First-principles data

PET-OMAD-S (machine-learned potential) predicts that cubic Ag2TiLi (space group Fm-3m) has a formation energy per atom of 0.0 eV/atom.
PBEsol gives trigonal Sn2PbSSe2 (space group P3m1) a formation energy per atom of -0.5 eV/atom.
revTPSS gives tetragonal Pd3Ni3Sb2 (space group I-4m2) (remark: doubtful: it includes the strain energy of another functional's geometry) a formation energy per atom of -0.3 eV/atom.
LDA gives Zr5S2Se8 (space group P-3m1) (remark: doubtful: it includes the strain energy of another functional's geometry) a formation energy per atom of -1.4 eV/atom.
SevenNet-0 (machine-learned potential) gives hexagonal In3Cu5 (space group P-6m2) a formation energy per atom of 0.1 eV/atom.
r²SCAN predicts that triclinic Nb2NiO6 (space group P-1) (remark: doubtful: it includes the strain energy of another functional's geometry) has a formation energy per atom of -2.5 eV/atom.
LDA predicts that tetragonal TiZrPb2O4S2 (space group I4mm) has a formation energy per atom of -2.2 eV/atom.
PBE gives orthorhombic Ni5Co4Fe3 (space group Pmmm) a formation energy per atom of -0.1 eV/atom.